Computed values

At the HISS level, silicon in place of carbon close to where SiO2 meets the polar surfaces of the 4H polytype of SiC (3.8 Å into the 4H-SiC from interface 1, the Si face, (0001), of 4H-SiC against SiO2, at a site bonded to 4 Si, Fermi level at the VBM of 4H-SiC, against Si and graphite) (remark: one site in one model; not checked against measurements) shows a formation energy (charge +2) of 3.41 eV, a formation energy (charge +1) of 3.23 eV and a formation energy (charge 0) of 3.62 eV.
At the RPBE//rev-vdW-DF2 level, OCHNCHCO adsorbed on the Cu (111) facet (remark: the same calculation in rev-vdW-DF2 missed its lab check) shows a formation energy (against H2O(g), CH4(g), NH3(g) and H2(g)) of 7.51 eV.
At the HSE06 hybrid DFT level, substitutional F at the O site in a-InGaZnO with In:Ga:Zn = 1:2:1 (mean over sites, Fermi level at the conduction band minimum, against ½F2 and ½O2) (remark: a learned potential made the glass; not checked against measurements) shows a formation energy (charge +1) of -0.76 eV.
At the r²SCAN+rVV10//rev-vdW-DF2 level, CH2CHC adsorbed on the SiCl-precovered (9.4 nm⁻²), Co/Si-terminated CoSi(100) surface (A = 1.17 nm²) (remark: the same calculation in rev-vdW-DF2 missed its lab check on clean surfaces; the layer rearranges into a higher form than its reference, and a lower one may exist; the slab's lower magnetic state isn't used) shows a formation energy (against CH4(g) and H2(g)) of 6.85 eV and a change in adsorption energy from the clean surface (positive if weaker) of 3.35 eV.
According to optB88-vdW//rev-vdW-DF2, cyclo[CH2CH2CH2CH2CH]* on Si-terminated RhSi(011) (MnP structure, b < a < c) (remark: the same calculation in rev-vdW-DF2 missed its lab check) has a formation energy (against CH4(g) and H2(g)) of 2.86 eV.
According to r²SCAN+rVV10//rev-vdW-DF2, CH3CCCCH2 adsorbed on the Mo (110) facet (remark: the same calculation in rev-vdW-DF2 missed its lab check) has a formation energy (against CH4(g) and H2(g)) of 4.00 eV.
At the optB88-vdW//rev-vdW-DF2 level, SiF adsorbed on Ni-terminated δ-Ni2Si(100) (axes b < a < c) (remark: the same calculation in rev-vdW-DF2 missed its lab check) shows a formation energy (against HF(g), SiH4(g) and H2(g)) of -1.92 eV.
According to HSE06 hybrid DFT, interstitial H in amorphous Ga-Zn oxide (Ga:Zn = 1:1) (mean over 12 sites with 1 Ga + 1 Zn around the hydroxyl's O, Fermi level at the conduction band minimum, against ½H2) (remark: a learned potential made the glass; not checked against measurements) has a formation energy (charge +1) of -0.08 eV.
According to optB88-vdW//rev-vdW-DF2, cyclo[C(CHC)CCCHCH] adsorbed on Ru(10-15) (remark: the same calculation in rev-vdW-DF2 missed its lab check) has a formation energy (against CH4(g) and H2(g)) of 6.85 eV.
At the rev-vdW-DF2 level, Al(Me-amd)I adsorbed on Al/Rh-terminated RhAl(110) (Me-amd: N,N'-dimethylacetamidinate) (remark: this method missed its lab check; a pose with a barely broken bond is lower; some starts fell apart, so it may be short-lived) shows a formation energy (against Al(s), CH4(g), NH3(g), HI(g) and H2(g)) of -0.01 eV.
According to optB88-vdW//rev-vdW-DF2, adsorbed SiCl2N(CH3)2 on the Si termination of C49-TiSi2(021) (indexed with a < c < b) (remark: the same calculation in rev-vdW-DF2 missed its lab check) has a formation energy (against CH4(g), NH3(g), SiH4(g), HCl(g) and H2(g)) of -1.40 eV.
According to RPBE//rev-vdW-DF2, Ir(CH2CHCH2)2 on CH3C-precovered Ir(111) (3.7 CH3C/nm²) (A = 1.61 nm²) (remark: the same calculation in rev-vdW-DF2 missed its lab check on clean surfaces) has a formation energy (against Ir(s), CH4(g) and H2(g)) of 7.74 eV.
According to RPBE on r²SCAN geometries, palladium vacancy in amorphous Pd80Si20 (mean across local environments, one per site) (remark: not checked against measurements; a learned potential made the glass; sites were chosen for an easy hop of the host's atom) has a formation energy (against bulk Pd) of 1.22 eV.
At the optB88-vdW//rev-vdW-DF2 level, atomic H adsorbed on Rh(111) precovered with 9.9 O per nm² (1.01 nm² cell) (remark: the same calculation in rev-vdW-DF2 missed its lab check on clean surfaces; the search may have missed a lower arrangement of the layer) shows a formation energy (against H2(g)) of 0.02 eV and a change in adsorption energy from the clean surface (positive if weaker) of 0.48 eV.
At the RPBE//rev-vdW-DF2 level, Sc(Me-amd)2 adsorbed on Al/Sc-terminated Al3Sc(111) (Me-amd: N,N'-dimethylacetamidinate) (remark: the same calculation in rev-vdW-DF2 missed its lab check) shows a formation energy (against Sc(s), CH4(g), NH3(g) and H2(g)) of 7.76 eV.
At the r2SCAN meta-GGA level, near-interface O vacancy in GeO2/Ge(001) (0.8 Å into the Ge from interface 2, at a site bonded to 2 Ge, Fermi level at the VBM of Ge, against O2 molecules) (remark: one site in one model; not checked against measurements) shows a formation energy (charge 0) of 3.17 eV.
According to HSE06 hybrid DFT, F at an interstitial site in amorphous Ga-Zn oxide (Ga:Zn = 2:1 at. ratio) (site where it relaxes to a fluoride ion in the -1 charge state, d(F–Zn) = 1.97, 2.03, 2.48 Å, EF = EC, μ_F = ½E(F2)) (remark: a learned potential made the glass; not checked against measurements; one site in one model) has a formation energy (charge -1) of -3.65 eV.
At the HSE06 hybrid DFT level, substitutional F at the O site in amorphous InGaZnO4 (on O site, pre-defect bond distances 1.97 Å to Zn and 2.06/2.20/2.21 Å to In, EC − EF = 0, w.r.t. ½F2 and ½O2) (remark: a learned potential made the glass; not checked against measurements; one site in one model; the ion has left its site, so it's more like an interstitial near a neutral vacancy) shows a formation energy (charge -1) of -0.42 eV.
According to r²SCAN+rVV10//rev-vdW-DF2, CHCHC on Al-terminated RuAl(100) (remark: the same calculation in rev-vdW-DF2 missed its lab check) has a formation energy (against CH4(g) and H2(g)) of 4.89 eV.
According to HSE06 hybrid DFT, near-interfacial V_O in an amorphous Al2O3/In3GaZn2O8 bilayer, both layers amorphous (distance to interface 2 = 5.2 Å, in a-In3GaZn2O8, neighbors 2 × In, 2 × Zn, EF − E_VBM(a-In3GaZn2O8) = 0, μ from the O2 molecule) (remark: one site in one model; a lower structure may be missing; not checked against measurements) has a formation energy (charge +2) of -1.37 eV.
According to rev-vdW-DF2, Ti(HCl)(NH2) on the N/Ti-terminated (100) surface of TiN (remark: this method missed its lab check; some starts fell apart, so it may be short-lived) has a formation energy (against Ti(s), HCl(g), NH3(g) and H2(g)) of -0.21 eV.
At the HSE06 hybrid DFT level, O at an interstitial site in a-In2O3 (at a site where it rests at charge 0 as a peroxide ion, with O bonded to In at 2.18 Å, In at 2.49 Å, In at 2.54 Å, and O bonded to In at 2.11 Å, In at 2.36 Å, In at 2.45 Å, Fermi level at the conduction band minimum, against ½O2) (remark: a learned potential made the glass; not checked against measurements, and a related check on crystals missed; one site in one model) shows a formation energy (charge 0) of 1.15 eV and a formation energy (charge -2) of -0.77 eV.
According to rev-vdW-DF2, SiH3SiHSiH3 on Si-terminated NiSi2(111) (remark: this method missed its lab check) has a formation energy (against SiH4(g) and H2(g)) of -0.85 eV.
At the HISS level, substitutional F at the O site in a-InGaZnO with In:Ga:Zn = 10:1:1 (EF at CBM, vs. ½F2 and ½O2, original O-site coordination: 1 Ga (1.87 Å) + 2 In (2.19, 2.31 Å)) (remark: a learned potential made the glass; not checked against measurements; one site in one model; includes a lasting rearrangement of the glass) shows a formation energy (charge -1) of 1.30 eV.